DFT results

We ran r²SCAN+rVV10 on r²SCAN geometries on the recoil ejection of HfCl from the surface of chlorine-modified reconstructed m-HfO<sub>2</sub>(001), with O replaced by 2 Cl (0.9 per 100 Å²) (outward momentum normal to the surface imparted to the entire HfCl moiety, attached via 4 Hf–O bonds with its Hf lying 1.77 Å beneath the topmost atom, 1.06 nm² simulation cell, 0 K) (remark: not checked against measurements) and found that its energy required to fully detach neutral HfCl without re-optimisation of either fragment is 19.19 eV.

When the recoil ejection of Si from the surface of H-terminated Si(111) (one H per surface Si) after addition of 2.6 HCl per nm² (kick along the outward normal to the Si atom and not to its ligands, which has 1 Si-Si and 3 Si-Cl bonds to the surface or its ligands and lies 0.82 Å below the highest atom, 1.15 nm² cell at 0 K) is calculated with r2SCAN (remark: this method missed its lab check on differences between elements' cohesive energies), the energy to remove a neutral Si atom to infinity without relaxation is 12.29 eV.

When the recoil ejection of F from the surface of initially bare α-Al2O3(0001), then modified (O replaced by 2 F: 2.9 per nm²) (kick along the outward normal to the F atom, which has 2 F-Al bonds to the surface and lies 0.32 Å below the highest atom, 1.37 nm² cell at 0 K) is calculated with r²SCAN+rVV10 on r²SCAN geometries (remark: not checked against measurements), the energy to remove a neutral F atom to infinity without relaxation is 7.74 eV.

When the recoil ejection of N from the surface of TiN(111), with a full layer of F in the places of the next N (PKA: N with 6 N–Ti bonds to the surface, depth from topmost atom: 2.45 Å, direction: outward normal, cell: 0.93 nm², temperature: 0 K) is calculated with RPBE on r²SCAN geometries (remark: not checked against measurements), the energy to remove a neutral N atom to infinity without relaxation is 7.76 eV.

We ran r2SCAN on the recoil ejection of O from the surface of (111)-oriented aluminum with 3.6 × 10¹⁴ oxygen atoms/cm² added to its bare surface (PKA: outermost O with 3 O–Al bonds to the surface, direction: outward normal, cell: 0.83 nm², temperature: 0 K) (remark: this method missed its lab check on differences between elements' cohesive energies) and found that its energy to remove a neutral O atom to infinity without relaxation is 7.96 eV.

When the recoil ejection of GeH from the surface of Ge(100)-(2×1), with one H on each dimer atom (kick 25° from the outward normal at a random open azimuth to the group GeH as a whole, which has 3 Ge-Ge bonds to the surface and whose Ge lies 1.45 Å below the highest atom, 1.28 nm² cell at 0 K) is calculated with PBEsol on r²SCAN geometries (remark: the same calculation in r2SCAN missed its lab check on differences between elements' cohesive energies), the energy required to fully detach neutral GeH without re-optimisation of either fragment is 5.84 eV.

We ran r2SCAN on the recoil ejection of SiCl3 from the surface of (0001) face of α-quartz SiO<sub>2</sub>, 9.7 geminal silanols per nm², modified by replacing OH with Cl (9.7 per nm²) (recoil group: whole SiCl<sub>3</sub>, direction: outward normal, surface attachment: 1 Si-O bond, depth of group's Si below highest atom: 1.94 Å, cell: 1.44 nm², temperature: 0 K) (remark: not checked against measurements) and found that its energy required to fully detach neutral SiCl<sub>3</sub> without re-optimisation of either fragment is 5.38 eV.

When the recoil ejection of CuH from the surface of (111)-oriented copper with 13.7 × 10¹⁴ hydrogen atoms/cm² added to its bare surface (outward-normal kick to the whole CuH group incl. shared ligands, 9 Cu-Cu, 2 Cu-H and 2 H-Cu bonds to the surface, Cu 0.79 Å below the highest atom, 0.66 nm² cell, 0 K) is calculated with r2SCAN (remark: this method missed its lab check on differences between elements' cohesive energies), the energy required to fully detach neutral CuH without re-optimisation of either fragment is 5.22 eV.

We ran r²SCAN+rVV10 on r²SCAN geometries on the recoil ejection of InF from the surface of reconstructed amorphous InGaZnO<sub>4</sub> with OH, then OH replaced by F at 3.4 per nm² (outward-normal kick to the whole InF group, 4 In-O and 1 In-F bonds to the surface, In 1.99 Å below the highest atom, 1.16 nm² cell, 0 K) (remark: not checked against measurements; a learned potential made the glass) and found that its energy required to fully detach neutral InF without re-optimisation of either fragment is 8.53 eV.

When the recoil ejection of Si from the surface of pristine Si<sub>0.5</sub>Ge<sub>0.5</sub>(100) in the p(2×2) asymmetric-dimer configuration (outward kick perpendicular to the surface on the Si atom (2 Si-Si plus 1 Si-Ge surface bonds, 0.94 Å below the top atom), 1.22 nm² supercell at 0 K) is calculated with RPBE on r²SCAN geometries (remark: not checked against measurements), the energy to remove a neutral Si atom to infinity without relaxation is 5.63 eV.

When the recoil ejection of F from the surface of (100)-oriented molybdenum with 2.5 × 10¹⁴ fluorine atoms/cm² added to its bare surface (PKA: outermost F with 2 F–Mo bonds to the surface, direction: outward normal, cell: 0.79 nm², temperature: 0 K) is calculated with PBEsol on r²SCAN geometries (remark: the same calculation in r2SCAN missed its lab check on differences between elements' cohesive energies), the energy to remove a neutral F atom to infinity without relaxation is 5.87 eV.